First-principles data

| compound | space group | case | method | result |
|---|---|---|---|---|
| AgPN2 | I-42d | at 12 GPa | PBEsol | V/N 10.3 Å^3/atom |
| Ga₂AlTe₃ | C2/m | +2.4% uniaxial strain along [010], other dimensions held | r2SCAN+D3(BJ) | wavenumber of the lowest-lying optical phonon at the Brillouin zone centre (negative if imaginary) 41.66 cm⁻¹ |